At the r2SCAN meta-GGA level, the Co2PdSi2(100) surface (space group P4/mbm, no. 127) (13.2 Å film) shows a calculated band gap of 0.00 eV.